Simulation summary

| crystal | theory | maximum thickness-shear electromechanical coupling coefficient k² [%] | maximum e31,f [C/m²] | maximum energy harvesting figure of merit e31,f²/ε [GPa] | figure of merit for sensing in a substrate-clamped film [GV/m] |
|---|---|---|---|---|---|
| c-BN | LDA | 1.8 | 0.72 | 8.7 | 12.1 |